Q: What does PBEsol give for a monoclinic Pb$_4$SnSSe$_4$(110) slab (space group C2/m, monoclinic) (8.1-Å-thick slab)?
A: The electron affinity is 3.82 eV.

Task: estimate the vdW-DF2 result for a rhombohedral ScFe$_6$Ge$_4$(0001) slab (space group R-3m, rhombohedral) (13.1-Å-thick slab) (remark: not the ground state).
Answer: magnetization M 1.06 Bohr magnetons per atom

Task: estimate the PBEsol result for the point defect V$_{Al}^{0}$ in tetragonal TaCuAl$_2$ (space group P4/mmm, tetragonal) (32 atoms/cell).
Answer: DOS within ~0.4 eV of E$_F$ 0.336 states/eV per atom

Task: estimate the r2SCAN+SOC result for the (110) surface of ScCuSnSe2Te (space group Cmcm) (11.3 Å film) (remark: doubtful: it includes the strain energy of another functional's geometry).
Answer: surface formation energy 0.33 J/m2

Task: estimate the PET-OMat-S (machine-learned potential) result for the point defect Vac$_{Ta}^{0}$ (site 3 of 4) in trigonal Ta$_4$NbV$_3$C$_4$ (space group P3m1, trigonal) (48-atom supercell, referenced to the pure elements).
Answer: energy of formation 4.46 eV

Task: estimate the PBEsol+DMFT result for a tetragonal NiTaO$_4$(110) slab (space group I4$_1$md, tetragonal) (9.3-Å-thick slab).
Answer: long-time d-shell moment in the paramagnet (maximum over sites) 1.025 μB and largest instantaneous d-shell magnetic moment 1.379 μB

Task: estimate the MACE-MPA-0 (machine-learned potential) result for the point defect Pd$_{V}^{0}$ in tetragonal Ti$_2$VPd$_9$ (space group P4/mmm, tetragonal) (48-atom supercell, referenced to the pure elements).
Answer: energy of formation 0.23 eV

Q: What does EAM (force field) give for Ti2TaMoCo12 (space group Fmm2)?
A: The bulk modulus K is 170 GPa.

Task: estimate the PBEsol result for Y2ScAlN4 (space group I-4).
Answer: elastic constant C$_{13}$ 130.4 GPa, elastic constant C$_{33}$ 147.3 GPa, elastic constant C$_{44}$ 68.77 GPa and VRH Poisson's ratio 0.380

Task: estimate the r2SCAN result for a tetragonal NaBaAgSnSe$_4$(100) slab (space group I-4, tetragonal) (7.4-Å-thick slab).
Answer: electron affinity 3.62 eV

Task: estimate the r2SCAN result for the point defect Au$_{Sc}^{0}$ in tetragonal Sc$_2$PdAu (space group P4/mmm, tetragonal) (32-atom supercell, referenced to the pure elements).
Answer: energy of formation 0.47 eV

Q: What does WC give for tetragonal Nb$_2$Al (space group I4/mcm, tetragonal)?
A: The DOS within ~0.4 eV of E$_F$ is 0.728 states/eV per atom.